Computed values

ωB97M-V//r2SCAN+rVV10 gives the reaction Si-H* + Si2H6 → Si-SiH3* + SiH4 on silicon (100) surface, 2×1 dimer reconstruction, with one hydrogen atom on each dimer atom (1.18 nm² supercell) (remark: r2SCAN+rVV10 missed its lab check on barriers) a ΔE‡ (from the adsorbed state) of 2.63 eV and a ΔE_TS (vs. separated reactants) of 2.14 eV.
r2SCAN+rVV10 gives the etch step (*O)2SiF2 + CF2(g) → (*O)SiF2-CF2-*O (CF2 inserting into the Si-O back bond) on α-quartz SiO2(0001) with 9.7 F per nm² (1.44 nm² cell) (remark: this method missed its lab check on barriers) an intrinsic activation barrier (referenced to the adsorbed reactants) of 0.70 eV, a transition state energy E_TS referenced to the free reactants of 0.45 eV, a reverse activation energy of 1.15 eV and a ΔE‡_overall (maximum of E_j − E_i with state j after state i) of 0.70 eV.